At the r2SCAN level, Mn2CoGa (space group F-43m) shows a mean density of states in a window of roughly ±0.4 eV centred on E_F of 0.420 states/eV per atom, a DOS spin polarization near E_F of 5.04 % and a largest local magnetic moment (spin contribution) of 3.581 μB.
At the r²SCAN+rVV10 level, PdNiSb (space group No. 216) shows a mean density of states in a window of roughly ±0.2 eV centred on E_F of 0.598 states/eV per atom and an average Fermi velocity of 7.219 10⁵ m/s.
At the SevenNet-l3i5 (machine-learned potential) level, a substitutional Fe impurity at the Ni site (FeNi) in La2Ni2Ga (space group No. 127) (sublattice concentration 1/12) shows an energy of substitution of 1.18 eV.
According to HSE06, SrCaSn (space group No. 62) has a calculated E_gap of 0.68 eV.
At the HSE06 level, a neutral S antisite on the Te site (STe) (next to 4 Cd) in PbCd5S3Te3 (space group No. 8) (relative to the pure elements, supercell of 36 atoms) shows a formation energy E_f of -0.09 eV.
At the SevenNet-0 (machine-learned potential) level, Pd3NiSb8 (space group No. 148) (remark: without LO-TO splitting) shows a top zone-centre optical mode of 159 1/cm.
At the r2SCAN level, a neutral Fe antisite on the Al site (FeAl) in Zr6FeAl2 (space group No. 189) (27-atom host supercell) shows a mean density of states in a window of roughly ±0.4 eV centred on E_F of 1.052 states/eV per atom.
At the PBEsol level, the (001) facet of Mg3RhGa2 (space group No. 71) (film thickness 7.7 Å) shows a surface energy of 0.79 J/m^2.
According to PBEsol, the (001) surface of Mg2Sc2Zr (space group I4/mmm) (11.0 Å film) has a calculated E_gap of 0.00 eV.
According to r2SCAN, a substitutional Sn impurity at the Mg site (SnMg) in Mg2Sc2Ir4B (space group No. 139) (sublattice concentration 1/8) has a cell parameter a of 6.011 Å, a c-axis length of 7.619 Å, an average distance from the dopant site to its nearest neighbor of 2.340 Å and a ΔV_atom/V_atom of 0.873 %.
According to HSE06, the (100) surface of ZrTiAs2Te2 (space group Imm2) (5.4 Å film) has a work function φ of 4.04 eV.
According to r2SCAN, the (110) facet of Ta3Nb4 (space group No. 139) (film thickness 4.6 Å) has a mean nearest-neighbour (NN) spacing of 2.684 Å, a film thickness measured between the outermost atomic centers of 2.317 Å and a shortest nearest-neighbor distance of 2.680 Å.
According to r2SCAN, Sn substituting for Ga in Ta5GaSi2 (space group Fmmm) (1 in 4) has an energy of substitution of 1.11 eV.
According to LDA, the (001) facet of Hf4S (space group No. 13) (film thickness 8.6 Å) (remark: doubtful: it includes the strain energy of another functional's geometry) has a surface energy of 2.19 J/m^2.
At the r2SCAN level, O substituting for N in HfTi3C2N2 (space group R-3m) (1 in 8) shows a mean density of states in a window of roughly ±0.4 eV centred on E_F of 0.332 states/eV per atom.
According to r2SCAN, the (100) facet of cobalt phosphosulphide (CoPS) (space group No. 14) (film thickness 10.7 Å) has an electron affinity χ of 4.67 eV.
At the PET-MAD-S 1.6+D3(BJ) (machine-learned potential) level, the (11-20) facet of FrLuSe2 (space group No. 166) (film thickness 10.3 Å) shows a surface energy of 0.60 J/m^2.
At the vdW-DF2 level, VFePtPd (space group No. 119) (remark: doubtful) shows a calculated E_gap of 0.00 eV.
According to LDA, the (010) facet of ordered Ge0.5Si0.5O2 (space group No. 65) (film thickness 12.3 Å) has a surface energy of 1.36 J/m^2.
At the rev-vdW-DF2 level, the (001) surface of TaPt (space group Pmma) (19.9 Å film) shows a work function φ of 4.44 eV.
According to PET-MAD-S 1.6 (machine-learned potential), In3Al2P3Sb2 (space group No. 8) has a volume per atom of 26.7 Å^3/atom.
At the HSEsol level, CdMo23Ir8 (space group No. 119) shows a mean density of states in a window of roughly ±0.4 eV centred on E_F of 0.740 states/eV per atom.
According to HSE06, a neutral In antisite on the Ga site (InGa) (site 1 of 2) in In4Ga2PAs5 (space group No. 6) (relative to the pure elements, supercell of 24 atoms) (remark: doubtful: it includes the strain energy of another functional's geometry) has a formation energy E_f of 0.20 eV.
At the MACE-MPA-0 (machine-learned potential) level, Au6Ag5Ge (space group No. 12) shows a B_0 of 100 GPa.